We ran r2SCAN on YMg2Si2 (P4/mmm) and found that its magnetization M is 0.00 μB/atom.

We ran r2SCAN on Ti2VMo2 (I4/mmm) (remark: the magnetic order is undecided) and found that its magnetization M is 0.00 μB/atom.